Calculations on the (110) face of B2PAs (I-42d, #122) (8.2 Å thick film) with hybrid DFT (HSE06) yield a mean nearest-neighbour distance of 1.950 Å, a film thickness (nucleus to nucleus) of 6.981 Å and a minimum nearest-neighbour distance of 1.900 Å.